Computed values

We ran r2SCAN, from the optical spectrum on Al2 Mg1 N11 Zr7 in Cm and found that its intraband plasma frequency is 2.92 eV.

When Hg1 Na1 in Pm$\bar{3}$m is calculated with r2SCAN+rVV10, from the optical spectrum, the intraband plasma frequency is 7.44 eV.

When α-ThSi2-type lanthanum disilicide is calculated with r2SCAN, from the optical spectrum, the intraband plasma frequency is 4.97 eV.

We ran r2SCAN, from the optical spectrum on Al5Pb2Te2 in P4/m and found that its intraband plasma frequency is 4.51 eV.

When In2 O12 Ta1 W3 in Pn$\bar{3}$m is calculated with r2SCAN+rVV10, from the optical spectrum, the intraband plasma frequency is 3.59 eV.

When Na2Cu3Se3 in Cmcm is calculated with r2SCAN+rVV10, from the optical spectrum, the intraband plasma frequency is 2.95 eV.

We ran r2SCAN, from the optical spectrum on La1 N2 Ti1 in Pnma (wavelength: 5000, thickness: 10) and found that its intraband plasma frequency is 2.43 eV.

When Ni3 Pd5 in P4/mmm is calculated with r2SCAN, from the optical spectrum, the intraband plasma frequency is 6.37 eV.

When I1 Sn1 Y1 in P4/nmm is calculated with r2SCAN, from the optical spectrum, the intraband plasma frequency is 3.05 eV.

We ran r2SCAN, from the optical spectrum on Ba4 Ca1 O12 Sb3 in Im$\bar{3}$m and found that its intraband plasma frequency is 2.09 eV.

When Ca2 La2 Li12 Te3 in P4/nmm is calculated with r2SCAN, from the optical spectrum, the intraband plasma frequency is 3.09 eV.

We ran r2SCAN, from the optical spectrum on Mg1 O3 Ti4 in R$\bar{3}$m and found that its intraband plasma frequency is 2.30 eV.

When LaCu3O4 in Pm-3n is calculated with r2SCAN, from the optical spectrum, the intraband plasma frequency is 1.34 eV.

We ran r2SCAN, from the optical spectrum on Li3 Mg1 Si4 in P4$_1$ and found that its intraband plasma frequency is 2.88 eV.

When H6 Mg2 Ti1 in P$\bar{3}$m1 is calculated with r2SCAN, from the optical spectrum, the intraband plasma frequency is 2.36 eV.

We ran r2SCAN+rVV10, from the optical spectrum on PrNdTe2 in R3m and found that its intraband plasma frequency is 1.94 eV.

When Co14 Fe1 Ge1 in P4/mmm is calculated with r2SCAN, from the optical spectrum, the intraband plasma frequency is 4.66 eV.

We ran r2SCAN+rVV10, from the optical spectrum on As1 Lu3 S1 Se1 in Imm2 and found that its intraband plasma frequency is 5.45 eV.

We ran r2SCAN, from the optical spectrum on Ca1 Sc4 Te8 Y3 in R$\bar{3}$m and found that its intraband plasma frequency is 4.05 eV.

We ran r2SCAN, from the optical spectrum on Ba5 Bi6 O18 in R3 and found that its intraband plasma frequency is 2.35 eV.

When Ca3 K1 N12 in P6/mmm (wavelength: 633, thickness: 10) is calculated with r2SCAN, from the optical spectrum, the intraband plasma frequency is 2.18 eV.

When Ca1 Hf2 N4 Y1 in R$\bar{3}$m is calculated with r2SCAN, from the optical spectrum, the intraband plasma frequency is 4.23 eV.

We ran r2SCAN, from the optical spectrum on NaCl-type thorium mononitride and found that its intraband plasma frequency is 6.67 eV.

When Cu2 K1 Se2 in I4/mmm is calculated with r2SCAN+rVV10, from the optical spectrum, the intraband plasma frequency is 2.68 eV.

We ran r2SCAN, from the optical spectrum on B9 Cd2 N9 in P$\bar{1}$ and found that its intraband plasma frequency is 3.54 eV.

We ran r2SCAN, from the optical spectrum on MgSn6O12 in R-3 and found that its intraband plasma frequency is 2.70 eV.

When N2 Na3 O6 Sc3 Zr2 in R$\bar{3}$m is calculated with r2SCAN+rVV10, from the optical spectrum, the intraband plasma frequency is 3.48 eV.

We ran r2SCAN, from the optical spectrum on Al2 C2 Sm1 in P$\bar{3}$m1 and found that its intraband plasma frequency is 4.90 eV.

When beta-thorium disilicide is calculated with r2SCAN, from the optical spectrum, the intraband plasma frequency is 5.54 eV.

When Al6 Cu1 Pt2 in P$\bar{3}$m1 is calculated with r2SCAN, from the optical spectrum, the intraband plasma frequency is 6.92 eV.

We ran r2SCAN+rVV10, from the optical spectrum on As2 Ta3 in I4/mmm and found that its intraband plasma frequency is 4.02 eV.

We ran r2SCAN+D4, from the optical spectrum on Sb5 Te4 in P$\bar{3}$m1 and found that its intraband plasma frequency is 3.95 eV.